DFT results

crystal & space group & case & method & remark & result \\
\hline
BaLa2Zn3 & P4/mmm & (110) facet, d_slab = 5.3 Å & r2SCAN+SOC & doubtful: it includes the strain energy of another functional's geometry & E_surf 0.72 J m⁻² \\
Ca3Pd2Au & Cmmm & (010) facet, d_slab = 7.4 Å & hybrid DFT (HSE06) & - & theoretical energy gap 0.00 eV \\
Hf5Te4 & I4/m & (101) facet, d_slab = 10.5 Å & SOGGA & doubtful: it includes the strain energy of another functional's geometry & E_surf 1.42 J m⁻² \\
Sr4Cu2Al3 & C2/m & (110) facet, d_slab = 15.5 Å & hybrid DFT (HSE06) & - & density of states within about 0.2 eV of the Fermi energy 0.555 states/eV per atom \\
Mg2PtGaO6 & R3 & point defect Vac_Pt^{0}, vs. pure elements, 40 atoms/cell & DFT-PBEsol & - & formation energy E_f 6.61 eV \\
ordered Hf0.8Zr0.2Se2 & C2/m & two-dimensional (2D) nanosheet, 2-layer & r2SCAN+D3(BJ) & - & energy of cleavage 0.35 J m⁻² \\
InSiTe3 & C2/m & two-dimensional (2D) nanosheet, 1-layer slab & HSE06+D3 & - & energy of cleavage 0.19 J m⁻² \\
HfPd3 & - & (0001) film, about 12 Å thick, with Pt for the outermost Pd & hybrid DFT (HSE06) & - & theoretical energy gap 0.00 eV \\